DFT results

CH<sub>3</sub>N(CH<sub>3</sub>)CH<sub>2</sub>CNCH<sub>3</sub>* on Si-terminated CoSi<sub>2</sub>(111) was studied in RPBE//rev-vdW-DF2 (remark: the same calculation in rev-vdW-DF2 missed its lab check), where its formation energy (against CH4(g), NH3(g) and H2(g)) equals 6.70 eV. the gas-phase proton-transfer reaction ScBr<sub>3</sub> + HCl → ScBr<sub>2</sub>Cl + HBr was studied in collision-limit rate theory on r2SCAN-D4//ωB97X-D3(BJ) (remark: the same calculation in ωB97M-V missed its lab check on rates; no saddle was found, and the real rate may be far lower), where its log10 of an upper bound on the rate constant in cm³ molecule⁻¹ s⁻¹ (100 °C, high-pressure limit) equals -9.5, its log10 of an upper bound on the rate constant in cm³ molecule⁻¹ s⁻¹ (200 °C, high-pressure limit) equals -9.5, its log10 of an upper bound on the rate constant in cm³ molecule⁻¹ s⁻¹ (300 °C, high-pressure limit) equals -9.4 and its log10 of an upper bound on the rate constant in cm³ molecule⁻¹ s⁻¹ (400 °C, high-pressure limit) equals -9.4. Within r2SCAN+rVV10//rev-vdW-DF2, CNH<sub>2</sub>(ads) → NH<sub>2</sub>(ads) + C(ads) on mixed-terminated (Hf/N) HfN(100) (remark: not checked against measurements; the program warned about an electronic state) is found to have a reaction energy (each species adsorbed separately) of -1.12 eV. The N-O interstitial pair in copper dialuminide [I4/mcm, tetragonal] (structure: θ phase, supercell size: 96 sites) was studied in r2SCAN meta-GGA (remark: not checked against measurements), where its binding energy (of the most stable configuration found, positive if they attract) equals 0.150 eV. the reaction Ta(N(CH3)2)4N* → Ta(N(CH3)2)3N* + N(CH3)2* on N-terminated ε-TaN(10-11) was studied in r2SCAN+rVV10//rev-vdW-DF2 (remark: the same calculation in rev-vdW-DF2 missed its lab check; no saddle, as the path falls straight to the products), where its energy of the proposed path's top above the adsorbed reactant equals 0.08 eV. Within PBE0-D3(BJ), the gas-phase reaction PH2(NMe2) → PH + HNMe2 (remark: not checked against measurements; the saddle lies below the separated products; the products need a change of spin) is found to have an activation enthalpy at 298 K (one step) of 205.3 kJ/mol and an activation entropy at 298 K and 1 bar (one step) of -5 J/(mol K). The etch step HF(g) → F (on 1 Al) + H (on 1 Al and 2 Ru) (HF breaking its H-F bond) on bare RuAl(110) (1.00 nm² cell) was studied in transition-state theory on r2SCAN+rVV10 (remark: not checked against measurements; r2SCAN+rVV10's magnetism here may be an artefact), where its log10 of the rate of crossing the barrier in s⁻¹ (from the gas at 1 Torr, per free site, 250 °C) equals 4.9, its log10 of the rate of crossing the barrier in s⁻¹ (from the gas at 1 Torr, per free site, 600 °C) equals 4.4, its log10 of the rate constant of crossing the barrier in s⁻¹ (from the adsorbed state, 25 °C) equals 9.7, its log10 of the rate constant of crossing the barrier in s⁻¹ (from the adsorbed state, 250 °C) equals 10.7 and its log10 of the rate constant of crossing the barrier in s⁻¹ (from the adsorbed state, 600 °C) equals 11.3. gaseous SnMe2(OMe)2 (name: dimethoxodimethyltin) was studied in PBE0-D3(BJ)//ωB97X-D3(BJ) (remark: not checked against measurements), where its vertical ionization energy equals 9.10 eV, its adiabatic ionization energy equals 8.54 eV, its adiabatic electron affinity equals 0.21 eV and its anion vertical detachment energy equals 1.88 eV.